Calculated properties

NiMnCo2Fe6 in I4mm, I4mm order with 57% unlike pairs / PET-OMat-S (machine-learned potential) / energy relative to the P4mm order with 0% unlike pairs 1.958 meV/atom